Simulation summary

Within r2SCAN, the GeTi2(100) surface (space group #129) (11.0 Å film) is found to have a density of states within about 0.2 eV of the Fermi energy of 1.198 states/eV per atom.
Within HISS, a (100)-oriented slab of Au2Sc2Zn3 (about 9 Å thick (on the ordered crystal's own axes)) is found to have a density of states within about 0.2 eV of the Fermi energy of 0.429 states/eV per atom.
Within rVV10, a 2D sheet of PtSSe3V (space group #8) (2 layers) is found to have a density of states within about 0.2 eV of the Fermi energy of 0.350 states/eV per atom, a spin polarisation of the electronic states near the Fermi level of 72.42 % and a maximum spin magnetic moment on a single atom of 1.049 μ_B.
Within r2SCAN, the InV2(100) surface (space group #139) (4.7 Å film) is found to have a density of states within about 0.2 eV of the Fermi energy of 0.811 states/eV per atom.
Within HSE06, In2Sn2Sr3 (space group #71) is found to have a density of states within about 0.2 eV of the Fermi energy of 0.252 states/eV per atom.
Within HISS, Ca4LaSe5 (space group #139) is found to have a density of states within about 0.2 eV of the Fermi energy of 0.130 states/eV per atom.
Within HSE06, the (010) surface of TiNi2CuAl2 (space group Amm2) (8.5 Å film) is found to have a density of states within about 0.2 eV of the Fermi energy of 0.399 states/eV per atom.
Within PBEsol, the GaPdRuZn(110) surface (space group #216) (4.2 Å film) is found to have a density of states within about 0.2 eV of the Fermi energy of 0.892 states/eV per atom.
A (100) film of Ca2Cu2Ga (about 8 Å thick, with Mg for the outermost Ca) was studied in HSE06, where its density of states within about 0.2 eV of the Fermi energy equals 0.396 states/eV per atom.
AlY (space group #63) was studied in r2SCAN, where its density of states within about 0.2 eV of the Fermi energy equals 1.060 states/eV per atom and its avg. Fermi velocity v_F equals 2.913 10⁵ m/s.
Within LDA, the NOTi4(110) surface (space group #109) (12.3 Å film) is found to have a density of states within about 0.2 eV of the Fermi energy of 1.087 states/eV per atom.
Within PBEsol, the (010) surface of Ta2Rh3 (space group Fdd2) (9.8 Å film) is found to have a density of states within about 0.2 eV of the Fermi energy of 0.953 states/eV per atom.
Within rev-vdW-DF2, the Nb2Ti3(001) surface (space group #139) (7.3 Å film) is found to have a density of states within about 0.2 eV of the Fermi energy of 2.126 states/eV per atom.
the Au8SnZn2(100) surface (space group #12) (7.1 Å film) was studied in r2SCAN, where its density of states within about 0.2 eV of the Fermi energy equals 0.274 states/eV per atom.
The (10-10) surface of BaRh2Sn (space group P63/mmc) (11.8 Å film) was studied in vdW-DF3-opt2, where its density of states within about 0.2 eV of the Fermi energy equals 0.784 states/eV per atom.
Within LDA, the Mn2Pt3Ti(010) surface (space group #65) (17.7 Å film) (remark: not the ground state) is found to have a density of states within about 0.2 eV of the Fermi energy of 0.758 states/eV per atom, a spin polarisation of the electronic states near the Fermi level of -31.92 % and a maximum spin magnetic moment on a single atom of 4.241 μ_B.
A 2D sheet of HfS2Se2Ta (space group #12) (2 layers) was studied in r²SCAN+D3(BJ), where its density of states within about 0.2 eV of the Fermi energy equals 0.387 states/eV per atom.
GaRu4Sc5 (space group #123) was studied in r2SCAN, where its density of states within about 0.2 eV of the Fermi energy equals 0.591 states/eV per atom.
Within HISS, the (100) surface of Ti5In2Bi (space group I4/mmm) (4.2 Å film) is found to have a density of states within about 0.2 eV of the Fermi energy of 0.513 states/eV per atom.
Within r2SCAN, a (100)-oriented slab of CGa2La2Ru2 (about 13 Å thick (on the ordered crystal's own axes), with Si for the outermost Ga) is found to have a density of states within about 0.2 eV of the Fermi energy of 0.690 states/eV per atom.
the Ba3Cu2Pd2(010) surface (space group #12) (8.7 Å film) was studied in HISS, where its density of states within about 0.2 eV of the Fermi energy equals 0.502 states/eV per atom.
the Ca2InZn3(010) surface (space group #8) (9.1 Å film) was studied in r2SCAN, where its density of states within about 0.2 eV of the Fermi energy equals 0.591 states/eV per atom.
The (010) surface of TiNiCu2 (space group P21/m) (7.5 Å film) was studied in r²SCAN+rVV10, where its density of states within about 0.2 eV of the Fermi energy equals 0.692 states/eV per atom.
Within HSE12s, a 2D sheet of Mo3S10TaW (space group #8) (2 layers) is found to have a density of states within about 0.2 eV of the Fermi energy of 0.195 states/eV per atom.